Computed values

crystal, symmetry, case, functional, remark, result
CaMnRuSi2, No. 119, "Ge incorporated on the Si sublattice, site fraction 1/10", r²SCAN+rVV10, doubtful: it includes the strain energy of another functional's geometry, energy of substitution 0.23 eV
CaPb2SnS4, No. 10, -, mBEEF, -, heat of formation -0.95 eV per atom
Rb2Cu2TiTe4, No. 21, "Mn incorporated on the Cu sublattice (site 2 of 2), site fraction 1/8", PBEsol, -, theoretical HOMO-LUMO energy gap ΔEHL 0.320 eV
UFe2B6, No. 71, -, rVV10, -, N(E) within ~0.4 eV of EF 0.705 states/eV per atom; electron spin polarization in an energy window around EF 26.09 %; largest on-site spin moment 1.200 μ_B
LaRh2Zn3, P6/mmm, "neutral Rh vacancy, 36-atom cell, from the pure elements", r²SCAN, -, formation energy 1.44 eV
SrAu2Ge2, No. 129, "(110)-oriented surface, t_film = 4.4 Å", r²SCAN, -, WF 3.32 eV
Mg8AuAl2, No. 71, "(001)-oriented surface, t_film = 7.1 Å", r²SCAN+rVV10, doubtful, N(E) within ~0.2 eV of EF 0.557 states/eV per atom
ZrSeTe, -, "As incorporated on the Se sublattice in a sheet, site fraction 1/12", HSE06, doubtful: it includes the strain energy of another functional's geometry, energy of substitution 1.54 eV
LuAlNb2O8, No. 1, "Ti incorporated on the Nb sublattice (6-fold site), site fraction 1/6", HSE06, -, theoretical widest DOS gap near the Fermi level EF 2.983 eV; theoretical HOMO-LUMO energy gap ΔEHL 2.983 eV; total spin magnetic moment of the cell 1 μ_B; largest on-site spin moment 0.821 μ_B
Sr4Ag3AuBi4, P-43m, -, r²SCAN, -, theoretical Eg 0.00 eV
NiAs-type titanium(II) selenide, -, "Te incorporated on the Se sublattice, site fraction 1/18", PBEsol, -, N(E) within ~0.4 eV of EF 0.623 states/eV per atom
Zr3GeO8, I-42m, "Si substituting for O (4-fold site), 1 in 16", RS-DDH, -, theoretical widest DOS gap near the Fermi level EF 2.312 eV; theoretical HOMO-LUMO energy gap ΔEHL 2.312 eV
LaY2Ni2Au2, P-1, -, r²SCAN, -, "N(E) within ~0.4 eV of EF 0.672 states/eV per atom; E_mix (ref. La3Ni2Au2 and Y3Ni2Au2, both C2/m) 15.38 meV atom⁻¹"
Cu2AgInP2O8, No. 12, -, PBEsol, -, theoretical Eg 1.02 eV
zirconium disulphide, No. 166, "two-dimensional (2D) nanosheet, 5L", PET-OMat-S+D3(BJ) (machine-learned potential), -, cleavage energy 0.42 J m⁻²
Tl2ReCl2Br4, No. 12, -, PBEsol, not the ground state, net magnetization 0.33 Bohr magnetons per atom
VWSn, No. 139, -, r²SCAN, -, minimum optical phonon frequency ω_min at the Γ point (imaginary modes negative) 58.75 cm^-1
Bi2SSeCl2, P3m1, "Sb substituting for Bi (next to 3 Cl and 3 Se), 1 in 8", HSE06+D3, -, theoretical widest DOS gap near the Fermi level EF 2.005 eV; theoretical HOMO-LUMO energy gap ΔEHL 2.005 eV
AgF2H, No. 166, "(11-20)-oriented surface, t_film = 7.4 Å", HSE06@PBE, -, electron affinity (EA) 3.79 eV
LuLi2Ag3, No. 164, -, PBEsol, -, B0 59 GPa
pyrite copper disulphide, -, "neutral Cu-on-S antisite, 24-atom supercell, S-rich conditions", LDA, doubtful: it includes the strain energy of another functional's geometry, formation energy 2.84 eV
SrMn2SiGe, No. 63, -, SevenNet-l3i5 (machine-learned potential), doubtful: it relaxed to a cell whose proportions differ from the given one's by over 8%, vt (polycrystal) 2.727 km s⁻¹; Debye temperature ΘD from the average sound velocity 339.5 K
ordered SnS1.5Te0.5, No. 1, "As incorporated on the Te sublattice (site 1 of 2), site fraction 1/4", HSE06+D3(BJ), -, N(E) within ~0.4 eV of EF 0.085 states/eV per atom
Pd6SnBi2, No. 8, "Ge incorporated on the Sn sublattice, site fraction 1/4", PBEsol, -, N(E) within ~0.4 eV of EF 0.399 states/eV per atom